LDA gives TaVSe$_5$ (space group I4mm) (external pressure of 1.5 GPa) a N(E) within ~0.2 eV of E$_F$ of 0.642 states/eV per atom.
GGA-PBE gives HfZrTi$_2$N$_4$ (space group R3m) ((0001)-plane biaxial strain: +2%) a N(E) within ~0.2 eV of E$_F$ of 0.366 states/eV per atom, an E$_{strained}$ − E$_{unstrained}$ of 12.03 meV atom⁻¹ and an avg. in-plane stress (+ = tension) of 8.888 GPa.
GGA-PBE predicts that CoPdNi$_2$Ge$_4$ (space group Pm) (+1.5% uniaxial strain parallel to [100]) has a N(E) within ~0.2 eV of E$_F$ of 0.312 states/eV per atom.
LDA gives Pt$_3$Zn$_3$Sn$_2$ (space group Pmm2) a N(E) within ~0.2 eV of E$_F$ of 0.307 states/eV per atom.
GGA-PBE gives an atomically thin sheet of MoReS$_4$ (biaxial strain ε$_∥$ = +0.8%) a N(E) within ~0.2 eV of E$_F$ of 0.578 states/eV per atom, an E$_{strained}$ − E$_{unstrained}$ of 1.186 meV atom⁻¹ and an average in-plane stress σ$_{2D}$ (+ tensile, − compressive) of 0.667 N/m.
LDA gives NiAg (space group R$\bar{3}$m) a N(E) within ~0.2 eV of E$_F$ of 1.000 states/eV per atom, a mean Fermi velocity ⟨v$_F$⟩ of 3.180 10⁵ m/s, a spin polarisation near the Fermi level of -42.57 % and a max. atomic spin moment m$_s$ of 0.268 Bohr magnetons.
GGA-PBEsol gives Nb$_4$C$_3$N (space group Pm$\bar{3}$m) (remark: doubtful) a N(E) within ~0.2 eV of E$_F$ of 0.366 states/eV per atom.
rev-vdW-DF2 gives NbWSe$_2$Te$_2$ (space group P3m1) a N(E) within ~0.2 eV of E$_F$ of 0.574 states/eV per atom.
GGA-PBE gives TiHfSi (space group P6$_3$/mmc) ((0001)-plane biaxial strain: -1.2%) (remark: doubtful) a N(E) within ~0.2 eV of E$_F$ of 0.367 states/eV per atom.
LDA gives WMoN$_2$ (space group Pmm2) (ε = +2% along [100], all other strain components zero) (remark: doubtful: the average over energy may be far from the value at the Fermi level itself, and can even change the other way) a N(E) within ~0.2 eV of E$_F$ of 0.535 states/eV per atom.
GGA-PBEsol gives K$_2$TlRuF$_6$ (space group Fm$\bar{3}$m) a N(E) within ~0.2 eV of E$_F$ of 0.757 states/eV per atom, a spin polarisation near the Fermi level of -100 % and a max. atomic spin moment m$_s$ of 0.629 Bohr magnetons.
GGA-PBE predicts that ScZn$_5$ (space group P6/mmm) (at the lattice parameters of ScNi$_5$) has a N(E) within ~0.2 eV of E$_F$ of 0.336 states/eV per atom.
TPSS predicts that selenium (Se) (space group C2/m) (external pressure of 2 GPa) (remark: doubtful) has a N(E) within ~0.2 eV of E$_F$ of 0.129 states/eV per atom.
GGA-PBEsol gives MnPt$_2$CoB$_2$ (space group Cm) (under biaxial strain of +3.6% in the (001) plane, other dimensions fixed) a N(E) within ~0.2 eV of E$_F$ of 0.712 states/eV per atom, a spin polarisation near the Fermi level of -26.74 %, a max. atomic spin moment m$_s$ of 3.114 Bohr magnetons, an E$_{strained}$ − E$_{unstrained}$ of 38.63 meV atom⁻¹ and an avg. in-plane stress (+ = tension) of 14.56 GPa.
GGA-PBEsol predicts that Au$_3$In$_4$Sn$_2$ (space group P$\bar{3}$m1) has a N(E) within ~0.2 eV of E$_F$ of 0.345 states/eV per atom.
GGA-PBEsol gives Ni$_3$Cu$_3$Sn$_2$ (space group R$\bar{3}$m) a N(E) within ~0.2 eV of E$_F$ of 0.436 states/eV per atom.
GGA-PBE gives IrCo2Ga3 (space group P4/mmm) (at 9 GPa) a N(E) within ~0.2 eV of E$_F$ of 0.384 states/eV per atom, a spin polarisation near the Fermi level of 26.18 % and a max. atomic spin moment m$_s$ of 0.308 Bohr magnetons.
GGA-PBEsol predicts that LuIn$_3$ (space group Pm$\bar{3}$m) has a N(E) within ~0.2 eV of E$_F$ of 0.421 states/eV per atom, a polycrystalline shear modulus in the Voigt-Reuss-Hill approximation of 28.71 GPa, a VRH Young's modulus of 74.85 GPa, a C11 of 98.87 GPa, a C12 of 45.80 GPa and a C44 of 30.26 GPa.
LDA gives WNbS$_2$Se$_2$ (space group P3m1) ((0001)-plane biaxial strain: +0.8%) a N(E) within ~0.2 eV of E$_F$ of 0.467 states/eV per atom.
vdW-DF-C09 gives nickel diantimonide (NiSb$_2$) (space group Pnnm) a N(E) within ~0.2 eV of E$_F$ of 0.423 states/eV per atom.
GGA-PBE gives WCoSi4 (space group P4/mmm) a N(E) within ~0.2 eV of E$_F$ of 0.291 states/eV per atom.
revPBE gives an atomically thin sheet of Ti$_2$Sn$_2$MoSe$_{10}$ a N(E) within ~0.2 eV of E$_F$ of 0.483 states/eV per atom.
PBE+U predicts that KAgVF$_6$ (space group F$\bar{4}$3m) (at the lattice parameters of KNaVF$_6$) has a N(E) within ~0.2 eV of E$_F$ of 0.845 states/eV per atom, a spin polarisation near the Fermi level of 99.85 % and a max. atomic spin moment m$_s$ of 1.162 Bohr magnetons.
SCAN predicts that A15 Mo$_3$Ga has a N(E) within ~0.2 eV of E$_F$ of 0.438 states/eV per atom.